{"formula": "protolytic equilibrium [Ba(C2H6O7P2)(H2O)7] ⇌ H⁺ + [Ba(C2H5O7P2)(H2O)6]⁻ + H2O in aqueous medium", "case": "ligand, in any protonation state: 1-hydroxyethane-1,1-diphosphonate", "xc": "PBE0-D3(BJ)/SMD//B3LYP-D4 with no outer waters and a literature proton hydration energy", "remark": "the same calculation in ωB97M-V/SMD missed its lab check; the method's mean absolute error on like measurements is 4.1 log units", "pKa at 25 °C": 9.9}
{"formula": "subsurface O_i below TiN(100)", "case": "5.6 O/nm² adlayer (4 per cell), weakest-bound atom placed in its most stable position 2.15 to 4.3 Å beneath the surface, all others adsorbed", "xc": "rev-vdW-DF2", "remark": "this method missed its lab check on pure metals; metastable, as a structure with a displaced host atom lies over 1 eV lower; reference state: metastable, as a structure with a displaced host atom lies lower", "energy relative to O on the surface [eV]": 3.36}
{"formula": "amorphous InGaZnO_x (In/Ga/Zn molar ratio 3/2/1)", "case": "O atom (bonded to 3 In; 2.72 Å from the defect) at an O vacancy holding one H (charge -1; as H on metal; the missing O was bonded to 4 In; nearest metals In at 1.9 Å, In at 2.1 Å, In at 2.4 Å, In at 2.9 Å and Ga at 3.5 Å)", "xc": "r2SCAN", "remark": "not checked against measurements; a learned potential made the glass; it may ionize in a larger cell; metals trap two of the electrons, and in HSE06 such forms are almost never as stable as charge +1; without the cell's charged background, about 0.2 eV higher per unit of positive charge; with the core hole its sign may differ", "initial-state O 1s binding-energy shift (relative to its element's mean in the defect-free film) [eV]": -0.51, "initial-state O 1s binding-energy shift (relative to the same atom without the defect) [eV]": -0.14}
{"formula": "tetragonal (P42/nmc) ZrO2 with La on 3.12% of the cation sites, Sc on 3.12% of the cation sites and compensating vacancies on 1.56% of the O sites", "case": "stress-free, one quasi-random Zr30LaScO63 cell", "xc": "r2SCAN+rVV10", "remark": "not checked against measurements", "calculated band gap (counting any defect levels) [eV]": 4.4}
{"formula": "amorphous Ga-Zn oxide (Ga:Zn = 1:5)", "case": "O atom (bonded to 5 Zn at 1.92 to 2.47 Å), defect-free, quenched sample 6", "xc": "HSE06 on r2SCAN geometries", "remark": "such values missed their lab check; a learned potential made the glass; the sign means little, as η is near 1", "quadrupole coupling C_Q of ¹⁷O [MHz]": 3.78}
{"formula": "short-circuited TiN(111)/Al0.67Sc0.33N(0001)/TiN(111) capacitor with a wurtzite film and Ti-terminated electrodes", "case": "8-cation-plane film with zigzag chains of the minority cation, rock-salt TiN strained to the film lattice, abrupt single-domain model, top interface with W substituted for the electrode's first-plane metal, P directed toward it", "xc": "r2SCAN+rVV10", "remark": "not checked against measurements; the electrode is strained by up to 5.6%; an electrode reconstructed", "out-of-plane polarization in the film's middle as a share of the bulk's [%]": 104}
{"formula": "clean Ge(100)-p(2×2) buckled-dimer surface after addition of 4.7 F atoms per nm²", "case": "recoil ejection of GeF from the surface, outward momentum normal to the surface imparted to the entire GeF moiety, attached via 3 Ge–Ge bonds with its Ge lying 1.64 Å beneath the topmost atom, 1.28 nm² simulation cell, 0 K", "xc": "PBEsol on r2SCAN geometries", "remark": "the same calculation in r2SCAN missed its lab check on differences between elements' cohesive energies", "frozen-atom removal energy (to take neutral GeF far away with every atom frozen) [eV]": 4.64}
{"formula": "interstitial O at the coincidence interface of Si-terminated NiSi2(111) with N-terminated TiN(111)", "case": "one solute atom per 0.88 nm², matched at 7:12 surface cells, rotated by 10.9°, TiN strained by -2.8% and -2.8%", "xc": "r2SCAN", "remark": "not checked against measurements; an idealized interface, with no sites tried inside the TiN", "segregation energy from an interstitial site in bulk NiSi2 (negative if bound) (most stable site) [eV]": -1.76}